RPBE//rev-vdW-DF2 predicts that MoOI adsorbed on the Mo (111) facet (remark: the same calculation in rev-vdW-DF2 missed its lab check on binding energies) has a harmonic ΔG_ads at 200 °C, 10 Pa of -4.42 eV, a harmonic ΔG_ads at 300 °C, 10 Pa of -4.12 eV and a harmonic ΔG_ads at 400 °C, 10 Pa of -3.83 eV.